According to DFT (PBEsol), Hf substituting for W in WMo5Co7 (space group R3m) (1 in 4) has a density of states within about 0.4 eV of the Fermi level of 1.170 states/eV per atom, a spin polarisation near the Fermi level of -3.62 %, a net spin moment of the cell of 5.156 μB and a largest spin moment on one atom of 0.830 μB. At the DFT (PBEsol) level, Ca₄Bi₄O₈IBrCl₂ (space group Cm) shows an electron effective mass of 0.69 m_e. According to PET-OMat-S (machine-learned potential), Ca3AuIn3Ge2 (space group P-62m) has a lowest optical phonon at the zone centre (negative if imaginary) of 72.00 cm⁻¹. At the DFT-LDA level, the point defect Sb_Te in Ca₂TeCl₂ (space group P3̄m1) (1 in 6) (remark: doubtful: the moment doesn't fit the electron count, so bands are partly filled on this k-mesh) shows a net spin moment of the cell of 0.556 μB and a largest spin moment on one atom of 0.332 μB. According to DFT (r2SCAN), ordered Ba₀.₅Sr₀.₅Hg₂ (space group F4̄3m) has a volume of 29.1 Å³/atom. According to hybrid DFT (HSE06), a (001)-oriented surface of RuPt₂ intermetallic (space group I4/mmm) (11.7 Å film) has a work function of 5.42 eV. According to r2SCAN+SOC, the point defect Sb_Ge (site 3 of 5) in Ge₅Si₂C (space group Pm) (1 in 20) (remark: doubtful: it includes the strain energy of another functional's geometry) has a substitution energy of 0.32 eV. According to r2SCAN+rVV10, the GaB₃N₃P (112̄0) surface (space group P3m1) (5.8 Å film) has a surface energy of -0.56 J/m2. According to r2SCAN+SOC, Au4CuGa2 (space group Pbam) (remark: doubtful: it includes the strain energy of another functional's geometry) has a formation energy of -0.11 eV/atom. According to DFT (PBEsol), the point defect Te_P (next to 2 Al and 2 B) in GaAl₃B₂P₆ (space group C2) (1 in 18) has a calculated widest gap near the Fermi level of 0.504 eV and a calculated gap between filled and empty levels of 0.000 eV. According to DFT (r2SCAN), a (112̄0)-oriented surface of W₆Ag intermetallic (space group R3̄) (11.9 Å film) has a work function of 4.54 eV. At the DFT (r2SCAN) level, marcasite-type ruthenium dinitride shows a calculated band gap of 0.00 eV. At the PET-OMat-S (machine-learned potential) level, a neutral vanadium antisite on the Rh site in Hf₂V₃Rh intermetallic (space group R3̄m) (24-atom cell, from the pure elements) shows a formation energy of 1.85 eV. At the hybrid DFT (HSE06) level, the cesium potassium yttrium iodide CsK₂YI₆ (space group R3) shows a lattice constant a of 8.806 Å and a lattice constant c of 23.39 Å. At the DFT (r2SCAN) level, a (100)-oriented surface of titanium niobium silicide TiNbSi₄ (space group C2/m) (13.6 Å film) shows a mean distance to the nearest neighbour of 2.525 Å, a distance between the film's outermost nuclei of 12.09 Å and a shortest distance between two atoms of 2.355 Å. At the HISS level, Ag₂SiSe₃ (space group Cmc2₁) shows a calculated smallest direct gap of 2.272 eV. According to DFT (r2SCAN), Lu2ZrTiO7 (space group Imma) (remark: doubtful: the cell and its end members may not have kept one structure) has an energy of mixing from Lu2Ti2O7 and Lu2Zr2O7 in the Fd-3m structure of 2.161 meV/atom. At the sX-LDA level, FrNa2Li2CuP2 (space group C2/m) shows a calculated band gap of 1.11 eV. According to hybrid DFT (HSE06), CsRbLi₂Cd₂Te₄ (space group C222) has a formation energy of -1.02 eV/atom. According to SevenNet-0 (machine-learned potential), the point defect Cl_O (site 11 of 14) in lanthanum disilicate (La₂Si₂O₇) (space group P1) (1 in 28) has a substitution energy of 3.48 eV. At the hybrid DFT (HSE06) level, the (10-10) surface of W2Fe3P (space group P63/mmc) (8.2 Å film) (remark: doubtful: it includes the strain energy of another functional's geometry) shows a surface energy of 2.95 J/m2. According to HISS, B2 CoAl (space group Pm-3m) has a density of states within about 0.4 eV of the Fermi level of 0.204 states/eV per atom. At the DFT (r2SCAN) level, the point defect P_Se in a sheet of Mo₂S₂SeTe (1 in 6) (remark: doubtful) shows an electron affinity of 4.91 eV. At the sX-LDA level, a (112̄0)-oriented surface of sodium lutetium selenide NaLuSe₂ (space group R3̄m) (8.0 Å film) shows an electron affinity of 2.95 eV.